Q: What does HISS give for an O vacancy near the interface between amorphous Al₂O₃ and bixbyite In₂O₃(001), Al₂O₃ on top (0.0 Å into the bixbyite In2O3 from interface 1, at a site bonded to 1 Al + 2 In) (remark: one site in one model; a metastable level in HSE06; not converged with the cell's size; the same calculation in HSE06 missed its lab check)?
A: The thermodynamic charge transition level ε(+2/+1) above the valence-band maximum of bixbyite In₂O₃ is 3.29 eV and the thermodynamic charge transition level ε(+1/0) above the valence-band maximum of bixbyite In₂O₃ is 2.54 eV.